| compound | case | functional | remark | result |
|---|---|---|---|---|
| isolated neutral Os–Tl atom pair | lowest state found, referenced to the free atoms | scalar-relativistic Hartree-Fock | not checked against measurements | interatomic potential at 0.45 Å 8075.3 eV; interatomic potential at 0.5 Å 5595.8 eV; interatomic potential at 0.6 Å 2895.8 eV; interatomic potential at 0.7 Å 1617.7 eV; interatomic potential at 0.8 Å 944.3 eV; interatomic potential at 0.9 Å 570.3 eV |
| isolated neutral Lu–Pb atom pair | lowest state found, referenced to the free atoms | scalar-relativistic LDA | not checked against measurements; lacks spin-orbit coupling, which matters here | interatomic potential at 1.2 Å 136.1 eV; interatomic potential at 1.3 Å 89.75 eV; interatomic potential at 1.4 Å 59.42 eV; interatomic potential at 1.5 Å 39.27 eV; interatomic potential at 1.6 Å 25.77 eV; interatomic potential at 1.8 Å 10.48 eV |
| isolated neutral Tc–Re atom pair | lowest state found, referenced to the free atoms | scalar-relativistic r2SCAN | not checked against measurements | interatomic potential at 0.8 Å 640.8 eV; interatomic potential at 0.9 Å 375.6 eV; interatomic potential at 1 Å 222.0 eV |
| an isolated pair of neutral Ta and Hg atoms | lowest electronic state found, relative to the separate atoms | scalar-relativistic Hartree-Fock | not checked against measurements | interatomic potential at 1 Å 322.7 eV; interatomic potential at 1.1 Å 204.0 eV |